Crystal, Symmetry, Method, Result
Cs2NaMo3F12, R-3m, r2SCAN+U, energy above the convex hull 20 meV/atom; calculated density 4.07 g/cm3
FeSO3, R-3, r2SCAN+U, bulk modulus K 76 GPa
GdNiZn, P-62m, r2SCAN meta-GGA, average Bader charge of Gd 1.37 e; average Bader charge of Ni -1.03 e; average Bader charge of Zn -0.34 e
C32H28N6NiO4, P-1, r2SCAN+rVV10, energy above the convex hull 264 meV/atom; cohesive energy per atom 5.08 eV per atom; calculated density 1.54 g/cm3
β-Ba3Ge4, -, r2SCAN meta-GGA, average Bader charge of Ba 1.23 e; average Bader charge of Ge -0.92 e
Cs2AmCl4, I4/mmm, r2SCAN+rVV10, saturation magnetisation μ_0M_s 0.31 T
LaY2P, R-3m, r2SCAN+rVV10, E_f -0.83 eV per atom
Ba2ScV3O11, P21/c, r2SCAN meta-GGA, average electron effective mass 7.10 mₑ
Ta2NbPd, P4/mmm, r2SCAN meta-GGA, volume 17.2 Å³/atom
BaPd2Sn2, P4/nmm, r2SCAN meta-GGA, calculated band gap with SOC 0.00 eV
AuIn2S3Cl, R-3m, r2SCAN shifted to the HSE06 gap, calculated offset of the absorption onset above the band gap 0.13 eV; photon energy at which the direct absorption coefficient reaches 10 μm⁻¹ 2.85 eV; optical absorption coefficient for vertical transitions at a wavelength of 589 nm 5.5 per μm; ideal solar cell efficiency for a 0.5 μm thick absorber with direct absorption only 28.3 %
ScZrPt2, Cmcm, r2SCAN meta-GGA, Zr–Pt nearest-neighbor distance 2.71 Å; Sc–Pt nearest-neighbor distance 2.75 Å